Simulation summary

Q: What does DFT-r2SCAN give for Sc$_{4}$Sb$_{2}$AsS (P2/m)?
A: The average interband contribution to Im(ε) in the 800–2500 nm range is 9.1.

Q: What does DFT-r2SCAN give for Pd$_{14}$ZnBi (P4/mmm)?
A: The average interband contribution to Im(ε) in the 800–2500 nm range is 56.

Q: What does r²SCAN+rVV10 give for In3SnSe4 (I4/mmm)?
A: The average interband contribution to Im(ε) in the 800–2500 nm range is 14.

Task: estimate the DFT-r2SCAN result for Sc$_{2}$NbRu$_{5}$B$_{2}$ (P4/mbm).
Answer: average interband contribution to Im(ε) in the 800–2500 nm range 33

Q: What does DFT-r2SCAN give for SrNiPt (P6$_{3}$/mmc)?
A: The average interband contribution to Im(ε) in the 800–2500 nm range is 19.

Task: estimate the DFT-r2SCAN result for Hf$_{3}$Fe$_{2}$Ir (P4/mmm).
Answer: average interband contribution to Im(ε) in the 800–2500 nm range 27

Q: What does DFT-r2SCAN give for ScMgZrAl (F-43m)?
A: The average interband contribution to Im(ε) in the 800–2500 nm range is 34.

Task: estimate the DFT-r2SCAN result for CoPt$_{2}$ (P-3m1).
Answer: average interband contribution to Im(ε) in the 800–2500 nm range 52

Q: What does DFT-r2SCAN give for NbRh4Zn3 (P4/mmm)?
A: The average interband contribution to Im(ε) in the 800–2500 nm range is 28.

Q: What does DFT-r2SCAN give for AuGeS (Pca2$_{1}$)?
A: The average interband contribution to Im(ε) in the 800–2500 nm range is 18.

Q: What does DFT-r2SCAN give for Ti$_{3}$RuIr$_{2}$ (P4/mmm)?
A: The average interband contribution to Im(ε) in the 800–2500 nm range is 29.

Task: estimate the DFT-r2SCAN result for NbGe2 (I4/mmm).
Answer: average interband contribution to Im(ε) in the 800–2500 nm range 25

Task: estimate the DFT-r2SCAN result for Pd$_{3}$Pt$_{2}$Ga$_{2}$ (C2/m).
Answer: average interband contribution to Im(ε) in the 800–2500 nm range 32

Q: What does DFT-r2SCAN give for Ti4Rh5Al (P4/mmm)?
A: The average interband contribution to Im(ε) in the 800–2500 nm range is 34.

Q: What does DFT-r2SCAN give for Y$_{2}$MgFeC (P4/mmm)?
A: The average interband contribution to Im(ε) in the 800–2500 nm range is 21.

Task: estimate the DFT-r2SCAN result for AcOsAl$_{4}$Si$_{2}$ (P4/mmm).
Answer: average interband contribution to Im(ε) in the 800–2500 nm range 34

Task: estimate the DFT-r2SCAN result for CeCrOS$_{2}$ (C2/m).
Answer: average interband contribution to Im(ε) in the 800–2500 nm range 1.9

Task: estimate the DFT-r2SCAN result for V$_{2}$CrNi (P4/mmm).
Answer: average interband contribution to Im(ε) in the 800–2500 nm range 45

Task: estimate the r²SCAN+rVV10 result for PtVSe₅ (No. 63).
Answer: average interband contribution to Im(ε) in the 800–2500 nm range 21

Task: estimate the DFT-r2SCAN result for Ti$_{2}$Co (Cmcm).
Answer: average interband contribution to Im(ε) in the 800–2500 nm range 37

Task: estimate the DFT-r2SCAN result for PdAg$_{3}$Au$_{2}$ (P6/mmm).
Answer: average interband contribution to Im(ε) in the 800–2500 nm range 23

Q: What does DFT-r2SCAN give for La2RhIrAs2O2 (P-4m2)?
A: The average interband contribution to Im(ε) in the 800–2500 nm range is 6.1.

Q: What does r²SCAN+rVV10 give for ScZr$_{2}$Te$_{4}$ (C2/m)?
A: The average interband contribution to Im(ε) in the 800–2500 nm range is 13.

Task: estimate the DFT-r2SCAN result for Sc$_{8}$As$_{3}$Te$_{4}$Se (R-3m).
Answer: average interband contribution to Im(ε) in the 800–2500 nm range 8.3